Calculated properties

* clean TiN(100) surface, butyl(dimethylamino)dimethylsilane adsorbed, 1.16 nm² surface unit cell: r2SCAN+rVV10 (remark: crowded by its periodic images) change in surface dipole moment per simulation cell upon adsorption (positive when its positive end faces outward) 0.48 e Å, work function change ΔΦ on adsorption -0.77 eV, zero-point correction to the adsorption energy, ΔE_ZPE 0.04 eV, harmonic adsorption entropy at 250 °C and 1 bar -238 J/(mol K)
* bare Co(0001), tetrakis(dimethylamido)titanium adsorbed, 0.84 nm² cell: r2SCAN+rVV10 (remark: crowded by its periodic images) change in surface dipole moment per simulation cell upon adsorption (positive when its positive end faces outward) 0.91 e Å, work function change ΔΦ on adsorption -1.96 eV, zero-point correction to the adsorption energy, ΔE_ZPE 0.08 eV, harmonic adsorption entropy at 250 °C and 1 bar -278 J/(mol K)
* Rh (111), bare, H2 adsorbed, 0.99 nm² surface unit cell: r2SCAN+rVV10 (remark: r2SCAN+rVV10's magnetism here may be an artefact; the adsorbed molecule has a nearly broken bond) change in surface dipole moment per simulation cell upon adsorption (positive when its positive end faces outward) 0.10 e Å, work function change ΔΦ on adsorption -0.19 eV, zero-point correction to the adsorption energy, ΔE_ZPE 0.06 eV, harmonic adsorption entropy at 250 °C and 1 bar -98 J/(mol K)
* amorphous HfO2 with 6.7 OH per nm², 1-hexene adsorbed, 1.19 nm² cell: r2SCAN+rVV10 (remark: one patch of a glass that a learned potential made) change in surface dipole moment per simulation cell upon adsorption (positive when its positive end faces outward) -0.02 e Å, zero-point correction to the adsorption energy, ΔE_ZPE 0.03 eV, harmonic adsorption entropy at 250 °C and 1 bar -168 J/(mol K)
* (0001) surface of wurtzite CoO bearing 5.7 bridging OH groups per square nanometre, representing cobalt native oxide, H2O adsorbed on a full inhibitor layer of acetic acid (bound by AcOH + OH* → C2H3O2* + H2O; 5.7 per nm²), 1.40 nm² surface unit cell: r2SCAN+rVV10 change in surface dipole moment per simulation cell upon adsorption (positive when its positive end faces outward) -0.25 e Å, zero-point correction to the adsorption energy, ΔE_ZPE 0.09 eV
* wurtzite ZnO(0001) surface hydroxylated with 5.6 OH/nm² at bridging sites, MoO2Cl2 adsorbed, 1.08 nm² surface unit cell: r2SCAN+rVV10 (remark: includes a rearrangement of the surface; the polar slab has an unscreened field) change in surface dipole moment per simulation cell upon adsorption (positive when its positive end faces outward) -1.20 e Å, zero-point correction to the adsorption energy, ΔE_ZPE 0.09 eV, harmonic adsorption entropy at 250 °C and 1 bar -196 J/(mol K)
* dried amorphous SiO₂ surface exposing strained Si sites (free OH density 1.4 nm⁻²), PCl3 adsorbed, 1.45 nm² surface unit cell: r2SCAN+rVV10 (remark: one patch of a glass that a learned potential made; the slab has a lower form) change in surface dipole moment per simulation cell upon adsorption (positive when its positive end faces outward) 0.07 e Å, zero-point correction to the adsorption energy, ΔE_ZPE 0.02 eV, harmonic adsorption entropy at 250 °C and 1 bar -153 J/(mol K)
* Mo (110), bare, bis(2,4-dimethylpentadienyl)ruthenium adsorbed, 1.12 nm² surface unit cell: r2SCAN+rVV10 (remark: the adsorbed molecule has a nearly broken bond) change in surface dipole moment per simulation cell upon adsorption (positive when its positive end faces outward) 0.97 e Å, work function change ΔΦ on adsorption -1.62 eV, zero-point correction to the adsorption energy, ΔE_ZPE -0.31 eV, harmonic adsorption entropy at 250 °C and 1 bar -240 J/(mol K)